| crystal | symmetry | functional | remark | magnetic moment [Bohr magnetons per atom] |
|---|---|---|---|---|
| tetragonal Cs1 Na1 S4 W1 | I-4 | r2SCAN+rVV10 | - | 0.00 |
| tetragonal As2 Cu1 Dy1 | P4/nmm | r²SCAN | 4f moments left out | 0.00 |
| tetragonal Ca1 Cu2 O2 | I4_1/amd | r2SCAN+rVV10 | - | 0.00 |
| monoclinic Br3 Mo1 | C2/m | rev-vdW-DF2 | - | 0.00 |